First-principles data

MACE-MPA-0 (machine-learned potential) gives monoclinic AgCs2LiO4Th in Cm, No. 8 an arithmetic mean of the Voigt and Reuss shear moduli of 14.82 GPa, a VRH Young's modulus of 39.17 GPa, a polycrystalline Poisson's ratio ν (Hill average) of 0.322, an isotropic aggregate VP of 3.029 km s⁻¹, an isotropic aggregate VS of 1.552 km s⁻¹ and a Debye temperature (elastic) of 189.8 K. DFT (r2SCAN) gives orthorhombic GeO4Sr2 in Ama2, No. 40 a calculated band-gap energy of 3.97 eV. DFT (r2SCAN) predicts that AuCu4 in I4/m has a lowest zone-center optical phonon frequency (negative if imaginary) of 117.3 cm^-1. rVV10 gives monoclinic In4SSe2Te in Cm, No. 8 (-4.5% biaxial strain in the (100) plane) (remark: without LO-TO splitting) an ω_max(Γ) of 268 cm^-1.